At the RPBE at r²SCAN's lattice level, the N_Si–Se_Si center in diamond cubic elemental silicon (C3v-symmetric defect, net charge 0) shows an average N–Si bond length (3 bonds of the defect N, 64-site supercell, single k-point) of 1.848 Å.